Computed values

| Formula | Space group | Case | Functional | Remark | Result |
|---|---|---|---|---|---|
| hydroxylated hexagonal La2O3(0001), with 10.0 OH per nm² | - | reaction O-H* + AlMe3 → O-AlMe2* + CH4 (first ligand exchange), 1.20 nm² cell | r2SCAN+rVV10 | other bonds change too | zero-point correction to the reaction energy (from the separated reactants to the separated products) 0.05 eV |
| cyclic CH2CH2CH2CH2CH2 adsorbed on the Ir(100) surface | - | - | r2SCAN+rVV10//rev-vdW-DF2 | the same calculation in rev-vdW-DF2 missed its lab check on binding energies | harmonic free energy of adsorption at 10 Pa (200 °C) 0.28 eV; harmonic free energy of adsorption at 10 Pa (300 °C) 0.52 eV; harmonic free energy of adsorption at 10 Pa (400 °C) 0.77 eV |
| ZrO2 in the tetragonal P42/nmc structure with Y replacing 3.12% of the cations and Cl replacing 1.56% of the anions | - | fully relaxed Zr31YO63Cl supercell, one special quasi-random structure | r2SCAN+rVV10 | - | volume per cation site 34.36 Å³ |
| wurtzite AlN | P63mc | Y-vacancy pair (Y_Al–V_Al), charge 0, spin 3/2, about Cs symmetry, nucleus: Al with 4 N at 1.82 to 1.89 Å, 3.19 Å from the atom with the most spin, mean of 2 alike | HSE | - | quadrupole coupling eQVzz/h of ²⁷Al 4.29 MHz; field-gradient asymmetry η 0.65; net spin on the atom (in its Voronoi cell) 0.001 electrons; net s spin on the atom (in its PAW sphere) -0.003 electrons; net p spin on the atom (in its PAW sphere) -0.005 electrons; net d spin on the atom (in its PAW sphere) 0.005 electrons |